formula & space group & case & method & result \\
\hline
4H-carborundum & P63mc & pair made of a Ge-on-Si substitution and an O-on-C substitution, 4H polytype, charge +1, spin 1/2, on the hexagonal site of C and the quasi-cubic site of Si, about Cs symmetry, nucleus: C with 4 Si at 1.87 to 1.89 Å, 4.64 Å from the atom with the most spin & DD-PBE0 on HSE06 geometries & isotropic ¹³C hyperfine coupling constant 17.6 MHz; ¹³C anisotropic hyperfine parameter b (A∥ = a + 2b) 1.69 MHz; site spin magnetisation (Voronoi-cell integration) 0.018 electrons \\
carbon & Fd-3m & substitutional W dopant, charge 0, spin 1, about Td symmetry, nucleus: C with 4 C at 1.50 to 1.56 Å, 2.59 Å from the atom with the most spin, mean of 12 alike & DD-PBE0 on HSE06 geometries & isotropic ¹³C hyperfine coupling constant 24.9 MHz; ¹³C anisotropic hyperfine parameter b (A∥ = a + 2b) 1.64 MHz; site spin magnetisation (Voronoi-cell integration) 0.028 electrons \\
alpha-aluminum(III) oxide & R-3c & pair made of a C-on-Al substitution and a Ge-on-Al substitution, charge +1, spin 1/2, about C3 symmetry, nucleus: C with 3 O at 1.39 Å, part of the defect and with the most spin & HSE06 & isotropic ¹³C hyperfine coupling constant 381 MHz; ¹³C anisotropic hyperfine parameter b (A∥ = a + 2b) 80.0 MHz; site spin magnetisation (Voronoi-cell integration) 0.675 electrons; l = 0 projected spin population in the atom's PAW sphere 0.063 electrons; net p-electron spin within the atom's projector augmented-wave sphere 0.398 electrons \\